Simulation summary

Formula  Method  Remark  Rate per path of hopping along the step's foot (25 °C) [s⁻¹]  Rate per path of hopping along the step's foot (100 °C) [s⁻¹]  Rate per path of hopping along the step's foot (250 °C) [s⁻¹]  Rate per path of hopping along the step's foot (400 °C) [s⁻¹]
Cu/Cu(100), single adatom at a close-packed step with alternating Cu and Co edge atoms  transition-state theory on PBEsol  the same calculation in r2SCAN+rVV10 missed its lab check on barriers; the added element's arrangement is assumed  1.9e+06  3.4e+07  9.6e+08  6e+09
lone rhodium adatom at a B step on Rh(111) whose edge has tin in every second site  transition-state theory on r2SCAN+rVV10 with PBEsol's prefactor  this method missed its lab check on barriers; the adatom is metastable, as it's lower once it enters or rearranges the surface; the slab's magnetism may be an artefact; the added element's arrangement is assumed  18  3000  1e+06  2.5e+07
single adsorbed Ru atom at a B step on Ru(0001) with a triangular microfacet and an ordered Mg in every third edge site  transition-state theory on RPBE with PBEsol's prefactor  the same calculation in r2SCAN+rVV10 missed its lab check on barriers; the adatom is metastable, as it's lower once it enters or rearranges the surface; functionals disagree on its spin; the added element's arrangement is assumed  1.5e-07  0.0010  25  6500
one Cu adatom at the A step of Al(111), the step with a square microfacet  transition-state theory on PBEsol with r2SCAN+rVV10's prefactor  the same calculation in r2SCAN+rVV10 missed its lab check on barriers  1400  110000  1.7e+07  2.8e+08
a single Ir adatom at a B step (with a triangular microfacet), with Ag in every second site of its edge, of Ir(111)  transition-state theory on r2SCAN+rVV10  this method missed its lab check on barriers; the adatom is metastable, as it's lower once it enters or rearranges the surface; the added element's arrangement is assumed  11  2000  730000  2e+07